Q: What does r2SCAN+rVV10 give for Ag2SnSeS2 (Cmc21)?
A: The elastic constant (C11) is 66.1 GPa, the elastic constant (C12) is 45.8 GPa, the elastic constant (C13) is 44.2 GPa, the elastic constant (C22) is 66.5 GPa, the elastic constant (C23) is 44.9 GPa and the elastic constant (C33) is 79.0 GPa.

Task: estimate the r²SCAN result for Y2FeIr4Ge3 (P-4m2).
Answer: elastic constant (C11) 231 GPa, elastic constant (C12) 145 GPa, elastic constant (C13) 144 GPa, elastic constant (C33) 246 GPa, elastic constant (C44) 55.4 GPa and elastic constant (C66) 75.3 GPa

Q: What does r²SCAN give for AgPd (C2/m)?
A: The elastic constant (C44) is 60.0 GPa, the elastic constant (C55) is 49.7 GPa, the elastic constant (C66) is 36.1 GPa, the elastic constant (C15) is 9.8 GPa, the elastic constant (C25) is 14.7 GPa and the elastic constant (C35) is -23.9 GPa.

Q: What does r²SCAN give for AsBePSi (Cc)?
A: The elastic constant (C44) is 85.2 GPa, the elastic constant (C55) is 85.3 GPa, the elastic constant (C66) is 52.9 GPa, the elastic constant (C15) is 0.0 GPa, the elastic constant (C25) is 0.0 GPa and the elastic constant (C35) is -1.1 GPa.

Q: What does r²SCAN give for FeGaNi4 (C2/m)?
A: The elastic constant (C46) is -27.0 GPa.

Q: What does r2SCAN+rVV10 give for CH10AlFN2O6P2 (Cmcm)?
A: The elastic constant (C44) is 21.6 GPa, the elastic constant (C55) is 3.9 GPa and the elastic constant (C66) is 7.4 GPa.

Q: What does r2SCAN+rVV10 give for HgCdTeSe (R3m)?
A: The elastic constant (C11) is 71.2 GPa, the elastic constant (C12) is 38.9 GPa, the elastic constant (C13) is 33.9 GPa, the elastic constant (C33) is 72.0 GPa, the elastic constant (C44) is 11.3 GPa and the elastic constant (C14) is -6.1 GPa.

Task: estimate the r2SCAN+rVV10 result for KGdSiS4 (P21).
Answer: elastic constant (C11) 76.9 GPa, elastic constant (C12) 16.2 GPa, elastic constant (C13) 14.9 GPa, elastic constant (C22) 70.9 GPa, elastic constant (C23) 10.5 GPa and elastic constant (C33) 45.3 GPa

Task: estimate the r²SCAN result for InLaO (P4/nmm).
Answer: elastic constant (C11) 94.1 GPa, elastic constant (C12) 36.2 GPa, elastic constant (C13) 41.0 GPa, elastic constant (C33) 91.5 GPa, elastic constant (C44) 4.5 GPa and elastic constant (C66) 39.4 GPa

Q: What does r²SCAN give for CoSc2Si3 (Cm)?
A: The elastic constant (C46) is -12.2 GPa.

Task: estimate the r2SCAN+rVV10 result for C4H7O2N (P21).
Answer: elastic constant (C44) 3.0 GPa, elastic constant (C55) 12.4 GPa, elastic constant (C66) 4.3 GPa, elastic constant (C15) 1.9 GPa, elastic constant (C25) -3.6 GPa and elastic constant (C35) 13.9 GPa

Q: What does r²SCAN give for orthorhombic perovskite O3SrTc (Pnma)?
A: The elastic constant (C44) is 80.1 GPa, the elastic constant (C55) is 83.3 GPa and the elastic constant (C66) is 69.7 GPa.

Q: What does r2SCAN+rVV10 give for Sr2Zn2Sb3 (C2/m)?
A: The elastic constant (C11) is 80.0 GPa, the elastic constant (C12) is 20.9 GPa, the elastic constant (C13) is 24.4 GPa, the elastic constant (C22) is 92.3 GPa, the elastic constant (C23) is 34.7 GPa and the elastic constant (C33) is 74.6 GPa.

Task: estimate the r2SCAN+U result for FeO6V2 (C2/c).
Answer: elastic constant (C46) 9.8 GPa

Q: What does r²SCAN give for Pt2ScSi2 (C2/m)?
A: The elastic constant (C44) is 51.1 GPa, the elastic constant (C55) is 60.9 GPa, the elastic constant (C66) is 69.0 GPa, the elastic constant (C15) is 3.4 GPa, the elastic constant (C25) is -10.8 GPa and the elastic constant (C35) is 3.2 GPa.

Q: What does r2SCAN+rVV10 give for KSe6Th2 (Immm)?
A: The elastic constant (C44) is 13.0 GPa, the elastic constant (C55) is 24.7 GPa and the elastic constant (C66) is 27.5 GPa.

Task: estimate the r2SCAN+rVV10 result for LaYTe6 (Amm2).
Answer: elastic constant (C11) 102 GPa, elastic constant (C12) 62.7 GPa, elastic constant (C13) 13.1 GPa, elastic constant (C22) 100 GPa, elastic constant (C23) 13.7 GPa and elastic constant (C33) 57.6 GPa

Task: estimate the r²SCAN result for Sc8RuIr2 (C2/m).
Answer: elastic constant (C44) 10.9 GPa, elastic constant (C55) 30.6 GPa, elastic constant (C66) 17.7 GPa, elastic constant (C15) -3.4 GPa, elastic constant (C25) 3.2 GPa and elastic constant (C35) -8.1 GPa

Q: What does r2SCAN+U give for CoFe3O24P6Sb2 (R3)?
A: The elastic constant (C15) is -1.7 GPa.

Q: What does r²SCAN give for Cu2GaLa2 (Immm)?
A: The elastic constant (C44) is 16.1 GPa, the elastic constant (C55) is 20.4 GPa and the elastic constant (C66) is 30.7 GPa.

Q: What does r2SCAN+rVV10 give for As4In2Sr3 (C2/c)?
A: The elastic constant (C11) is 88.4 GPa, the elastic constant (C12) is 21.9 GPa, the elastic constant (C13) is 34.1 GPa, the elastic constant (C22) is 108 GPa, the elastic constant (C23) is 25.8 GPa and the elastic constant (C33) is 62.2 GPa.

Q: What does r²SCAN give for Al2Cu3Y (Cmmm)?
A: The elastic constant (C11) is 202 GPa, the elastic constant (C12) is 72.0 GPa, the elastic constant (C13) is 57.7 GPa, the elastic constant (C22) is 183 GPa, the elastic constant (C23) is 77.8 GPa and the elastic constant (C33) is 231 GPa.

Q: What does r²SCAN give for NbW5 (Cmmm)?
A: The elastic constant (C44) is 125 GPa, the elastic constant (C55) is 162 GPa and the elastic constant (C66) is 125 GPa.

Task: estimate the r2SCAN+rVV10 result for Ba8PPt3 (R-3m).
Answer: elastic constant (C11) 33.2 GPa, elastic constant (C12) 14.1 GPa, elastic constant (C13) 8.9 GPa, elastic constant (C33) 19.1 GPa, elastic constant (C44) 3.5 GPa and elastic constant (C14) 1.6 GPa